Simulation summary

According to RPBE//rev-vdW-DF2, an adlayer of CH3 on Si-terminated C49-TiSi2(021) (axes a < c < b) (1.36 nm² cell) (remark: not checked against measurements; the surface itself rearranges; at best metastable in rev-vdW-DF2; may be far too high, as forms that rebuild the surface were set aside) has a coverage-averaged adsorption energy at 9.6/nm², per adsorbate, negative when stable of -1.58 eV, a coverage-averaged adsorption energy at 11.1/nm², per adsorbate, negative when stable of -1.33 eV and a coverage-averaged adsorption energy at 11.8/nm², per adsorbate, negative when stable of -1.08 eV.
According to RPBE//rev-vdW-DF2, C6H6 on Si-terminated t-WSi2(112) (1.66 nm² cell) (remark: not checked against measurements; a forced packing, past saturation; lies above a mixture of thinner and denser layers in rev-vdW-DF2) has a coverage-averaged adsorption energy at 3.0/nm², per adsorbate, negative when stable of 1.26 eV.
According to RPBE//rev-vdW-DF2, CO adlayer on the Ru(10-15) surface (1.35 nm² cell) (remark: the surface itself rearranges) has a coverage-averaged adsorption energy at 16.2/nm², per adsorbate, negative when stable of -0.72 eV.
According to rev-vdW-DF2, CH3 adlayer on the Si/Ti-terminated Ti5Si3(0001) surface (1.44 nm² cell) (remark: not checked against measurements) has a coverage-averaged adsorption energy at 2.8/nm², per adsorbate, negative when stable of -2.84 eV, a coverage-averaged adsorption energy at 4.2/nm², per adsorbate, negative when stable of -2.47 eV and a coverage-averaged adsorption energy at 9.7/nm², per adsorbate, negative when stable of -1.85 eV.
At the rev-vdW-DF2 level, an adlayer of CH3 on Ni-terminated δ-Ni2Si(100) (axes b < a < c) (1.05 nm² cell) (remark: not checked against measurements) shows a coverage-averaged adsorption energy at 1.0/nm², per adsorbate, negative when stable of -2.18 eV, a coverage-averaged adsorption energy at 3.8/nm², per adsorbate, negative when stable of -2.16 eV, a coverage-averaged adsorption energy at 5.7/nm², per adsorbate, negative when stable of -2.08 eV, a coverage-averaged adsorption energy at 6.7/nm², per adsorbate, negative when stable of -2.04 eV, a coverage-averaged adsorption energy at 7.6/nm², per adsorbate, negative when stable of -2.00 eV and a coverage-averaged adsorption energy at 8.6/nm², per adsorbate, negative when stable of -1.88 eV.
According to r2SCAN+rVV10//rev-vdW-DF2, Zn-covered Cu(111) surface (atomic Zn adlayer) (0.9 nm² cell) (remark: not checked against measurements) has a coverage-averaged adsorption energy at 1.1/nm², per adsorbate, negative when stable of -1.52 eV and a coverage-averaged adsorption energy at 17.7/nm², per adsorbate, negative when stable of -2.09 eV.
At the optB88-vdW//rev-vdW-DF2 level, NO-covered Ru/Si-terminated RuSi(110) in the CsCl structure (0.97 nm² cell) (remark: not checked against measurements; at best metastable in rev-vdW-DF2; a forced packing, past saturation) shows a coverage-averaged adsorption energy at 16.5/nm², per adsorbate, negative when stable of -0.66 eV.
According to RPBE//rev-vdW-DF2, NO adlayer on the W(110) surface (1.14 nm² cell) (remark: a forced packing, past saturation) has a coverage-averaged adsorption energy at 18.4/nm², per adsorbate, negative when stable of -0.92 eV.
At the optB88-vdW//rev-vdW-DF2 level, AlF adlayer on the Mo(321) surface (1.11 nm² cell) (remark: not checked against measurements; lies above a mixture of thinner and denser layers in rev-vdW-DF2) shows a coverage-averaged adsorption energy at 3.6/nm², per adsorbate, negative when stable of -3.04 eV, a coverage-averaged adsorption energy at 7.2/nm², per adsorbate, negative when stable of -2.96 eV, a coverage-averaged adsorption energy at 9.0/nm², per adsorbate, negative when stable of -3.00 eV and a coverage-averaged adsorption energy at 11.7/nm², per adsorbate, negative when stable of -2.92 eV.
At the RPBE//rev-vdW-DF2 level, a layer of adsorbed NH3 on Ni/Si-terminated NiSi(010) (lattice parameters b < a < c) (1.16 nm² cell) (remark: not checked against measurements) shows a coverage-averaged adsorption energy at 0.9/nm², per adsorbate, negative when stable of -0.60 eV, a coverage-averaged adsorption energy at 3.5/nm², per adsorbate, negative when stable of -0.40 eV, a coverage-averaged adsorption energy at 5.2/nm², per adsorbate, negative when stable of -0.18 eV and a coverage-averaged adsorption energy at 6.9/nm², per adsorbate, negative when stable of -0.05 eV.
According to rev-vdW-DF2, an adlayer of PF3 on Mo/Si-terminated tetragonal MoSi2(110) (1.25 nm² cell) (remark: not checked against measurements) has a coverage-averaged adsorption energy at 0.8/nm², per adsorbate, negative when stable of -1.75 eV, a coverage-averaged adsorption energy at 1.6/nm², per adsorbate, negative when stable of -1.78 eV, a coverage-averaged adsorption energy at 2.4/nm², per adsorbate, negative when stable of -1.79 eV, a coverage-averaged adsorption energy at 3.2/nm², per adsorbate, negative when stable of -1.79 eV, a coverage-averaged adsorption energy at 4.0/nm², per adsorbate, negative when stable of -1.78 eV and a coverage-averaged adsorption energy at 4.8/nm², per adsorbate, negative when stable of -1.80 eV.
At the r2SCAN+rVV10//rev-vdW-DF2 level, CH2CHCHCH2 adlayer on the Rh(111) surface (1.01 nm² cell) (remark: the slab's lower magnetic state isn't used) shows a coverage-averaged adsorption energy at 1.0/nm², per adsorbate, negative when stable of -2.73 eV, a coverage-averaged adsorption energy at 2.0/nm², per adsorbate, negative when stable of -2.63 eV, a coverage-averaged adsorption energy at 3.0/nm², per adsorbate, negative when stable of -2.57 eV and a coverage-averaged adsorption energy at 4.0/nm², per adsorbate, negative when stable of -2.13 eV.